{"compound": "TiW2Al9", "space_group": "Fmmm", "method": "OFR2", "remark": "doubtful: it includes the strain energy of another functional's geometry", "mixing energy relative to TiAl3 and WAl3 in the I4/mmm structure [meV atom⁻¹]": -37.35}
{"compound": "Al9Ti2W", "space_group": "Fmmm, #69", "method": "OFR2", "remark": "doubtful: it includes the strain energy of another functional's geometry", "mixing energy relative to TiAl3 and WAl3 in the I4/mmm structure [meV atom⁻¹]": -37.63}